- Mn2Fe3Co5 (P4/mmm), at 6 GPa: PBEsol atomic volume 10.0 Å3/atom
- LaRuAl (C2/m): MACE-MPA-0 (machine-learned potential) bulk modulus B 49 GPa
- LaFe2C2 (I4/mmm): PBEsol+DMFT theoretical E_g 0.00 eV
- TiSn3S6Se2 (R-3m): r2SCAN+rVV10 ΔH_f -0.74 eV atom⁻¹